{"formula": "CuHgBe₂GaTe₅", "sg": "C222₁", "case": "Hᵢ", "xc": "the study of a defect (r2SCAN+rVV10, against HSE06's band edges)", "defect formation energy at mid-gap under the most favorable growth conditions [eV]": 1.41}
{"formula": "Tl₂CaSe₂", "sg": "R-3m", "case": "Na(Ca)", "xc": "the study of a defect (r2SCAN+rVV10, against HSE06's band edges)", "defect formation energy at mid-gap under the most favorable growth conditions [eV]": -0.98}
{"formula": "CdGeN2", "sg": "Pna21", "case": "interstitial Cl", "xc": "the study of a defect (r2SCAN, against HSE06's band edges, with one trapped carrier's self-interaction removed)", "defect formation energy at mid-gap under the most favorable growth conditions [eV]": 5.51, "mid-gap formation enthalpy ΔHf of the Cl interstitial (Δμ_Cl = 0 relative to the element) [eV]": 3.44}
{"formula": "Zn3Ga4Ge3N10", "sg": "P1", "case": "Mg on Ga's site", "xc": "the study of a defect (r2SCAN, against HSE06's band edges, with one trapped carrier's self-interaction removed)", "defect formation energy at mid-gap under the most favorable growth conditions [eV]": 1.13}
{"formula": "Ag₃ScSb₂S₆", "sg": "R3", "case": "Pd(Ag)", "xc": "the study of a defect (r2SCAN+rVV10, against HSE06's band edges)", "defect formation energy at mid-gap under the most favorable growth conditions [eV]": 0.47}
{"formula": "BeGa2O4", "sg": "R-3", "case": "N on O's site", "xc": "the study of a defect (r2SCAN, against HSE06's band edges)", "defect formation energy at mid-gap under the most favorable growth conditions [eV]": 2.28}
{"formula": "NaAgSnTe₂", "sg": "Pnma", "case": "Hᵢ", "xc": "the study of a defect (r2SCAN+rVV10, against HSE06's band edges)", "defect formation energy at mid-gap under the most favorable growth conditions [eV]": 1.65}
{"formula": "Zn3BeS4", "sg": "I-42m", "case": "P on S's site", "xc": "the study of a defect (r2SCAN+rVV10, against HSE06's band edges, with one trapped carrier's self-interaction removed)", "defect formation energy at mid-gap under the most favorable growth conditions [eV]": 0.52}
{"formula": "MgCdZn₂S₄", "sg": "I-4", "case": "P(S)", "xc": "the study of a defect (r2SCAN, against HSE06's band edges)", "defect formation energy at mid-gap under the most favorable growth conditions [eV]": 1.27}
{"formula": "Hg₃IrBr₉", "sg": "P-3", "case": "V(Hg)", "xc": "the study of a defect (r2SCAN+rVV10, against HSE06's band edges)", "defect formation energy at mid-gap under the most favorable growth conditions [eV]": 0.93}
{"formula": "LiAl₇As₆S₂", "sg": "Pmc2₁", "case": "Ge(As)", "xc": "the study of a defect (r2SCAN+rVV10, against HSE06's band edges, with one trapped carrier's self-interaction removed)", "defect formation energy at mid-gap under the most favorable growth conditions [eV]": 0.29}
{"formula": "InAlSi₂Se₆", "sg": "P4/mbm", "case": "Hᵢ", "xc": "the study of a defect (r2SCAN+rVV10, against HSE06's band edges, with one trapped carrier's self-interaction removed)", "defect formation energy at mid-gap under the most favorable growth conditions [eV]": 1.38}